First-principles data

| crystal | symmetry | functional | formation energy per atom [eV per atom] |
|---|---|---|---|
| SnPt5P | P4/mmm | r²SCAN | -0.42 |